Calculated properties

Formula	Space group	Case	Theory	Result	measured
K2Nb3Br9	C2/m	(111) surface	r²SCAN+rVV10	specific surface energy 0.2 J/m²	-
BaCaAg2	Pmma	-	DFT (r2SCAN)	total magnetic moment per atom 0.0 μB per atom	-
La3BiO6	R-3	point defect P_i	the study of a defect (r²SCAN, against HSE06's band edges)	ΔHf of the defect at EF = E_VBM + Eg/2 in its most favorable growth limit 6.49 eV; interstitial E_f at EF = Eg/2 (elemental chemical potential) 1.42 eV	-
InGeSe3	P-31m	point defect H_i	the study of a defect (r²SCAN+rVV10, against HSE06's band edges)	ΔHf of the defect at EF = E_VBM + Eg/2 in its most favorable growth limit 1.17 eV	-
CsLaZnTe3	Cmcm	-	r²SCAN+rVV10	mass per unit volume 5.22 g/cm^3; energy above the lowest-energy combination of other phases -3 meV atom⁻¹; E_coh 3.72 eV per atom	density = 5.248 g/cm³ (orthorhombic, 153 K, calculated from X-ray cell)
Yb2Ti2O7	Fd-3m	-	r²SCAN, for its lowest face	surface formation energy per unit area 1.31 J/m²; ionization potential of the surface 5.70 eV	-
Fe2SiO4	R3m	neutral O vacancy	DFT (r2SCAN)	total magnetic moment difference (cell with one vacancy minus perfect cell) 0.00 μB	-
UNiGa5	P4/mmm	(112) surface	DFT (r2SCAN)	specific surface energy 1.2 J/m²	-